Calculated properties

Within r²SCAN+rVV10 shifted to the HSE06 gap, magnesium bromide (R3̄m, no. 166) is found to have an onset of direct absorption at 1 per μm of 5.71 eV, a computed onset above band gap of 0.11 eV, an onset of direct absorption at 10 per μm of 6.51 eV, a direct absorption at 589 nm of 0.00 per μm and an efficiency of an ideal solar cell 0.5 μm thick by direct absorption of 0.0 %.
CsCa(N₃)₃·H₂O (P1̄, no. 2) was studied in r²SCAN shifted to the HSE06 gap, where its onset of direct absorption at 1 per μm equals 5.56 eV, its computed onset above band gap equals 0.15 eV, its onset of direct absorption at 10 per μm equals 5.69 eV, its direct absorption at 589 nm equals 0.00 per μm and its efficiency of an ideal solar cell 0.5 μm thick by direct absorption equals 0.0 %.
C₁₇H₁₀N₂O₄ (P1̄, no. 2) was studied in r²SCAN+rVV10 shifted to the HSE06 gap, where its onset of direct absorption at 1 per μm equals 4.15 eV, its computed onset above band gap equals 0.28 eV, its onset of direct absorption at 10 per μm equals 4.44 eV, its direct absorption at 589 nm equals 0.00 per μm and its efficiency of an ideal solar cell 0.5 μm thick by direct absorption equals 0.0 %.
Within r²SCAN shifted to the HSE06 gap + SOC, BiMg₂VO₆ (Cmcm, no. 63) is found to have an onset of direct absorption at 1 per μm of 4.65 eV, a computed onset above band gap of 0.27 eV, an onset of direct absorption at 10 per μm of 4.90 eV, a direct absorption at 589 nm of 0.00 per μm and an efficiency of an ideal solar cell 0.5 μm thick by direct absorption of 0.0 %.
Ag2MgP2S6 (C2/c) was studied in r²SCAN+rVV10 shifted to the HSE06 gap, where its onset of direct absorption at 1 per μm equals 3.91 eV, its computed onset above band gap equals 0.35 eV, its onset of direct absorption at 10 per μm equals 4.12 eV, its direct absorption at 589 nm equals 0.00 per μm and its efficiency of an ideal solar cell 0.5 μm thick by direct absorption equals 0.2 %.
Within r²SCAN shifted to the HSE06 gap, RbNaInF5 (C2/c) is found to have an onset of direct absorption at 1 per μm of 7.51 eV, a computed onset above band gap of 0.32 eV, an onset of direct absorption at 10 per μm of 8.10 eV, a direct absorption at 589 nm of 0.00 per μm and an efficiency of an ideal solar cell 0.5 μm thick by direct absorption of 0.0 %.
Within r²SCAN+U shifted to the HSE06 gap, Fe₃Al₅O₁₂ (C2/m, no. 12) is found to have an onset of direct absorption at 1 per μm of 3.68 eV, a computed onset above band gap of 0.02 eV, an onset of direct absorption at 10 per μm of 4.51 eV, a direct absorption at 589 nm of 0.00 per μm and an efficiency of an ideal solar cell 0.5 μm thick by direct absorption of 0.5 %.
Sr2CeTaO6 (P21/c) was studied in r²SCAN+U shifted to the HSE06 gap, where its onset of direct absorption at 1 per μm equals 4.45 eV, its computed onset above band gap equals 1.68 eV, its onset of direct absorption at 10 per μm equals 6.41 eV, its direct absorption at 589 nm equals 0.00 per μm and its efficiency of an ideal solar cell 0.5 μm thick by direct absorption equals 2.2 %.